First-principles data

Crystal & Space group & Case & Method & Remark & Equilibrium activation energy of diffusion by Zr vacancies, from its most stable site (Zr-rich) [eV] & Equilibrium activation energy of diffusion by Zr vacancies, from its most stable site (C-rich) [eV] \\
\hline
zirconium carbide (ZrC) & Fm-3m, cubic & solute Sc atoms, chemical potentials bounded by the elemental phases or spontaneous vacancy formation, competing compounds not considered & RPBE on r2SCAN geometries & the same calculation in r2SCAN missed its lab check; this route is in doubt & 10.97 & 10.10 \\